Within DFT-r2SCAN, Na3Cu3Sb2Se2S6 in P1 is found to have a formation enthalpy of -0.59 eV/atom.
C16H12N8Se2 in P-1, No. 2 was studied in SOGGA (remark: doubtful: it includes the strain energy of another functional's geometry), where its formation enthalpy equals 0.09 eV/atom.